Computed values

reaction TiI4* → TiI3* + I* on C54-TiSi2(131) | non-spin-polarized r2SCAN+rVV10//rev-vdW-DF2 (remark: the same calculation in rev-vdW-DF2 missed its lab check; these minima needn't be the lowest) | forward barrier from the local minimum just before the transition state: 0.008 eV | reverse barrier from the local minimum just after the transition state: 0.374 eV